r2SCAN meta-GGA gives MnPd$_3$ (Fm-3m) an Im ε$_{inter}$ at ħω = 0.5 eV of 76, an Im ε$_{inter}$ at ħω = 0.75 eV of 59, an Im ε$_{inter}$ at ħω = 1 eV of 39, an Im ε$_{inter}$ at ħω = 1.25 eV of 33, an Im ε$_{inter}$ at ħω = 1.5 eV of 36 and an Im ε$_{inter}$ at ħω = 2 eV of 24. r2SCAN meta-GGA gives PtSbS (Pca21) an average Bader volume per Pt atom of 21.3 Å3, an average Bader volume per Sb atom of 20.6 Å3 and an average Bader volume per S atom of 20.7 Å3. r2SCAN+rVV10 predicts that Te$_2$Tm (P4/nmm) has a bare intraband plasma frequency ħω_p of 5.10 eV, a lowest unscreened intraband plasma energy over electric-field directions of 0.28 eV, a ħω of the lowest plasmon of 16.79 eV, a total solar absorptance of an opaque surface of 52 %, a visible light transmittance of a 10 nm film of 62 % and an energy width ΔE of the hyperbolic window of 1.26 eV. HSE06 hybrid DFT gives H$_6$K$_2$RbRh (Fm-3m) a calculated lowest direct bandgap of 4.73 eV, a calculated E$_g$ (with SOC) of 4.60 eV and a calculated minimum direct band gap with spin-orbit coupling of 4.61 eV. HSE06 hybrid DFT gives Cs4Sn3Br10 (I4/mmm) a calculated VBM–CBM gap of 1.13 eV. r2SCAN+rVV10 gives CsPmCdTe3 (Cmcm) an average electron effective mass of 0.58 m0. r2SCAN+U predicts that F$_6$NaW (C2/m) has an n-type DOS effective mass of 16 m0, an effective DOS N$_c$ (T = 300 K) of 1.6e+21 per cm³, a CB1–CB2 separation within the CBM spin channel of 0.00 eV, a ΔE from CBM to opposite-spin CBM of 0.48 eV, a valence-band density-of-states effective mass of 19 m0 and an effective valence band density of states (300 K) of 2.1e+21 per cm³. r2SCAN+rVV10 gives C$_9$H$_{20}$N$_2$O$_4$ (Cmc2$_1$) a volume of 7.8 Å³ per atom.